First-principles data

Cu2SrSe2 [P-3m1], (11-20)-oriented surface, 6.2 Å thick film
functional: DFT (r2SCAN)
electron affinity: 2.3 eV

AlInAsSb [Pmn2_1], (100)-oriented surface, 19.5 Å thick film
functional: rSCAN
electron affinity: 3.9 eV

Sr2Sb [I4/mmm], (100) surface, 4.9 Å film
functional: DFT (r2SCAN)
electron affinity: 2.1 eV

LaScO3 (lanthanum scandate) [P-6m2], (11-20)-oriented surface, 8.9 Å thick film
functional: DFT-PBEsol
electron affinity: 4.2 eV

RhAsS [P2_13], (001)-oriented surface, 11.5 Å thick film
functional: DFT (r2SCAN)
electron affinity: 4.8 eV

SrGe2P2 [R-3m], sheet, 2 layers
functional: r2SCAN+rVV10
electron affinity: 3.9 eV

ReTl2Cl6 [Fm-3m], (111)-oriented surface, 16.9 Å thick film
functional: hybrid DFT (HSE06)
remark: not the ground state
electron affinity: 4.1 eV

Ga3N2P [P3m1], (11-20)-oriented surface, 8.5 Å thick film
functional: DFT (LDA)
electron affinity: 4.7 eV

PtTeSe4 [P-1], freestanding sheet, layer count 3
functional: DFT (LDA)
electron affinity: 5.1 eV

alpha-magnesium chloride, freestanding sheet, layer count 2
functional: DFT (LDA)
electron affinity: 3.2 eV

SrSeO4 [I41/a], (001) surface, 6.1 Å film
functional: hybrid DFT (HSE06)
electron affinity: 2.6 eV

Mg6SSe5 [C2/m], (010)-oriented surface, 5.7 Å thick film
functional: HSEsol
electron affinity: 4.1 eV